{"formula": "(2×2)-O/Ru(0001) (0.25 ML, hcp hollow)", "case": "F atom (bonded to Ti; one of 2 alike) of intact adsorbed TiF4, coverage 0.99 per nm²", "xc": "r²SCAN+rVV10", "remark": "a bond of the surface opens", "bond distance R(F–Ti) [Å]": 1.79, "vertical offset Δz from the highest non-H atom of the pre-adsorption surface [Å]": 1.8}